DFT results

A surface Pd atom (bonded to 9 Pd, and to C of the adsorbate; 0.2 Å above the adsorbate-free surface's top heavy atom) beside intact adsorbed pyridine on clean Pd(111) surface (adsorbed at a surface density of 0.95 × 10¹⁴ per cm²) was studied in r²SCAN on r²SCAN+rVV10 geometries, where its Bader charge of Pd (ground state) equals 0.05 e and its Bader charge of Pd (with the core hole, counting its charge) equals 0.24 e.